First-principles data

Cd₆Se₅Te [P3m1] was studied in revPBE (remark: doubtful: it includes the strain energy of another functional's geometry), where its enthalpy of formation equals -0.55 eV atom⁻¹. Within PET-OMAD-S (machine-learned potential), ordered In₀.₅Al₀.₅N [P3m1] is found to have an enthalpy of formation of -0.65 eV atom⁻¹. Within DFT (PBE), TaNbCN [P4/mmm] ((001) in-plane biaxial strain of -1.2%) is found to have a DOS near EF (about ±0.2 eV) of 0.381 states/eV per atom, an average Fermi velocity of 8.663 10⁵ m/s, an E_strain of 8.353 meV/atom and an average in-plane stress (σxx + σyy)/2 (tensile > 0) of -10.01 GPa. Within PW91, a sheet of Ca2FeO3Cl (+2% biaxial strain in its plane) (remark: doubtful) is found to have a DOS near EF (about ±0.2 eV) of 0.216 states/eV per atom and a spin polarization ratio near the Fermi energy of -61.35 %. RuPt₄ [I4/mmm] ((001) in-plane biaxial strain of +1.5%) was studied in DFT (PBE), where its unit-cell edge length a equals 2.809 Å, its c-axis length equals 19.54 Å, its density equals 18.99 g/cm³, its mean nearest-neighbour (NN) spacing equals 2.752 Å, its shortest center-to-vertex distance in the Pt coordination polyhedron equals 2.715 Å and its longest center-to-vertex distance in the Pt coordination polyhedron equals 2.837 Å. ordered Cd₀.₅Hg₀.₅Te [P4/mmm] (uniaxial ε_[001] = +1.5%, ε⊥ = 0) was studied in PET-OMat-S (machine-learned potential), where its E_strain equals 1.523 meV/atom and its tension-positive uniaxial stress equals 1.091 GPa. Within r2SCAN meta-GGA, BaAl2ZrO6 [R32] is found to have a mean atomic volume of 10.8 A^3/atom. Within HSE06 hybrid DFT, an isolated sheet of ZrSSe is found to have a calculated direct band gap of 2.034 eV. CdSnSb2 [R3m] (-1.5% biaxial strain in the (0001) plane) was studied in DFT (PBEsol), where its DOS near EF (about ±0.2 eV) equals 0.216 states/eV per atom, its average Fermi velocity equals 5.102 10⁵ m/s, its E_strain equals 4.193 meV/atom and its average in-plane stress (σxx + σyy)/2 (tensile > 0) equals -1.271 GPa. Within optB88-vdW, MnCoNi6 [P4/mmm] (+0.8% biaxial strain in the (001) plane) is found to have a total magnetic moment per atom of 1.10 μ_B/atom. zinc-blende GeC [F-43m] (-1% biaxial strain in the (001) plane) was studied in HSE06@PBE, where its calculated direct band gap equals 4.678 eV. Ga₄N₃Sb [P3m1] (2 GPa) was studied in DFT (PBEsol), where its mean atomic volume equals 14.6 A^3/atom.